First-principles data

Within PBEsol (partly with r²SCAN force constants) + T-matrix and Boltzmann transport, Ni(C) in 4H-silicon carbide (4H polytype, quasi-cubic (k) C site, neutral, 1e20 defects/cm³, averaged over directions) (remark: the same calculation in r2SCAN missed its lab check; from a small supercell, whose images affect the defect strongly) is found to have a LTC at 300 K with the defect modelled solely by its mass difference ΔM of 221 W/m·K and a lattice thermal conductivity at 300 K with defect scattering from force-constant changes only of 120 W/m·K.
Within HSE06 (partly with r²SCAN force constants) + T-matrix and Boltzmann transport, interstitial Al in cubic BAs (F-43m) (charge +1, no free-carrier scattering, 1e20 defects/cm³) (remark: the same calculation in r2SCAN missed its lab check on dopants that give free carriers; rough, as its electronic state depends on the k-points; the force constants are rough) is found to have a phonon thermal conductivity at 300 K including only the defect's force-constant perturbation and not its mass of 141 W/m·K.